DFT results

| crystal | symmetry | system | functional | total energy minus that of the R-3m configuration in which 14% of pairs are unlike [meV per atom] |
|---|---|---|---|---|
| Mg4Zn3O7 | R-3m | R-3m order with 43% unlike pairs | r2SCAN | -1.883 |